Q: What does PBE+D3(BJ) give for a free-standing 2D crystal of BiSbTe₃ [P2₁/m] (2-layer)?
A: The electron affinity is 4.3 eV.

In the lab, Ag (Fm-3m) shows a mean surface energy of 1.14 J/m² (crystal-vapor).
Task: estimate the DFT (PBEsol) result for the (0001) surface plane of hcp elemental silver [P6₃/mmc] (thickness t = 9.6 Å) (remark: doubtful: it includes the strain energy of another functional's geometry).
Answer: surface formation energy 1.0 J/m2

Task: estimate the MACE-MPA-0 (machine-learned potential) result for KLi₄TaO₅ [P1̄].
Answer: mean atomic volume 11 A^3/atom

Task: estimate the DFT (PBEsol) result for the (112̄0) surface plane of caesium hexafluorobromate [R3̄] (thickness t = 4.0 Å).
Answer: electron affinity 4.4 eV

Q: What does DFT (PBEsol) give for the point defect Ti_La in lanthanum gallate [Imma] (1 of 6 replaced)?
A: The lattice parameter a is 5.507 Å, the lattice parameter b is 7.736 Å, the c-axis lattice parameter is 5.402 Å, the average nearest-neighbor distance at the 5-coordinate dopant site is 2.080 Å and the relative change in volume per atom is -1.593 %.

Task: estimate the HSE06@PBE result for a sheet of In3GaTeSe3 [Cm] (2 layers) (remark: doubtful).
Answer: VBM depth below vacuum 6.0 eV

Q: What does PET-OMat-S+D3(BJ) (machine-learned potential) give for InAlAsBi [Cm]?
A: The bulk modulus B is 47 GPa.

Q: What does MACE-MPA-0 (machine-learned potential) give for Hf₄Ni₄Si₃Ge [P4̄3m]?
A: The Voigt–Reuss–Hill shear modulus is 76.38 GPa, the Young's modulus (Voigt–Reuss–Hill average) is 197.5 GPa, the max. Γ phonon freq. (computed cell) is 314.3 cm⁻¹ and the mixing energy relative to HfNiSi and HfNiGe in the F4̄3m structure is 1.309 meV/atom.

Task: estimate the DFT (PBE) result for the point defect Cu_Co in TaCo₂Al [P4/mmm] (25% Cu doping) (remark: doubtful: the run may have ended in a false, metastable or unconverged electronic or spin state).
Answer: spin polarisation near the Fermi level -1.09 %, M_tot per cell 0.242 μ_B and largest local spin magnetic moment μ_spin 0.200 μ_B

Task: estimate the AM05 result for CsRbCd₂Br₆ [Fm3̄m].
Answer: computed energy band gap 0.5 eV

Q: What does PET-OMat-S (machine-learned potential) give for the point defect P_S in B1 lead sulphide (1 of 16 replaced)?
A: The substitution energy is 1.6 eV.

Task: estimate the DFT (PBEsol) result for the point defect Pd_Ni (site 2 of 3) in Co₃Pt₂Ni₃ [Pmmm] (16.7% Pd doping).
Answer: lattice parameter a 3.592 Å, lattice parameter b 3.684 Å, c-axis lattice parameter 7.261 Å, average nearest-neighbor distance at the 12-coordinate dopant site 2.607 Å and relative change in volume per atom 2.487 %

Q: What does r²SCAN+rVV10 give for the point defect Va_Zn× in CdZnO₂ [Pmn2₁] (32-atom host supercell)?
A: The computed largest eigenvalue gap in the neighborhood of the Fermi level is 0.676 eV and the computed energy gap between occupied and unoccupied states is 0.000 eV.

Q: What does EAM (force field) give for a neutral Ru interstitial in hcp Ru [P63/mmc] (36-atom cell, from the pure elements)?
A: The defect formation enthalpy ΔHf is 5.9 eV.

Q: What does DFT (PBE) give for the (112̄0) surface plane of SrLi₄CTe [R3m] (thickness t = 10.6 Å)?
A: The nearest-neighbor distance averaged over all atoms is 2.351 Å, the slab thickness between the outermost nuclei is 10.77 Å and the shortest nearest-neighbor distance is 2.011 Å.

Q: What does r2SCAN meta-GGA give for the (001) surface of MoAlB MAB phase [Cmcm] (6.2 Å film)?
A: The nearest-neighbor distance averaged over all atoms is 2.157 Å, the slab thickness between the outermost nuclei is 4.770 Å and the shortest nearest-neighbor distance is 1.760 Å.

Q: What does PET-OMAD-S (machine-learned potential) give for HfSiC₂ [P3m1] (remark: without LO-TO splitting)?
A: The highest-frequency Γ mode without LO–TO splitting is 823 cm⁻¹.

Q: What does DFT (PBEsol) give for the point defect Hf_Ti (11-fold site) in ω-titanium (11.1% Hf doping)?
A: The lattice parameter a is 4.560 Å, the c-axis lattice parameter is 2.821 Å, the average nearest-neighbor distance at the 11-coordinate dopant site is 2.888 Å and the relative change in volume per atom is 3.326 %.

Task: estimate the r²SCAN+rVV10 result for the (010) surface plane of CoNiF₄ [Cmmm] (thickness t = 10.0 Å).
Answer: net magnetization 0.8 Bohr magnetons per atom

Task: estimate the PW91 result for Nb₂AsP [Imm2] (remark: doubtful: it includes the strain energy of another functional's geometry).
Answer: formation energy per atom -0.8 eV/atom

Q: What does DFT (PBE) give for the (112̄0) surface plane of CuPt-ordered InGaAs₂ (thickness t = 8.3 Å) (remark: doubtful: it includes the strain energy of another functional's geometry)?
A: The surface formation energy is 0.5 J/m2.

Task: estimate the r²SCAN+rVV10 result for the point defect F_O (site 1 of 4) in CdSn₅O₆ [Pmm2] (1 of 12 replaced).
Answer: density of electronic states g(E) within roughly 0.4 eV on either side of the Fermi level 0.096 states/eV per atom

Q: What does PBE+D3(BJ) give for a sheet of 3R-MoSSe [R3m] (1 layer) (remark: doubtful)?
A: The electron affinity is 4.3 eV.

Task: estimate the MACE-MPA-0 (machine-learned potential) result for the (112̄0) surface plane of MgInAlO₄ [R3m] (thickness t = 6.6 Å).
Answer: surface formation energy 1.1 J/m2